Simulation summary

## ε-indium monoselenide (space group P6̄m2)
r2SCAN results
hole Fröhlich mass: 0.43 m_e
Fröhlich effective mass for electrons: 0.12 m_e